Computed values

Calculations on RhTi₃Si₃ (No. 63) with r2SCAN yield an atomic volume of 14.7 A^3/atom. Calculations on AuZr₂B₂ (No. 65) with r2SCAN yield a wavelength of the dip in R(λ) of 570 nm and a R_min at the reflectivity dip of 39 %. Calculations on Sc₈As₄S₃ (No. 12) with r2SCAN yield an avg. Bader vol. (Sc) of 13.1 Å^3, an avg. Bader vol. (As) of 29.6 Å^3 and an avg. Bader vol. (S) of 26.3 Å^3. Calculations on Ag3Au6Ge (P21/m) with r2SCAN yield an avg. Bader vol. (Ag) of 15.6 Å^3, an avg. Bader vol. (Au) of 18.8 Å^3 and an avg. Bader vol. (Ge) of 15.6 Å^3.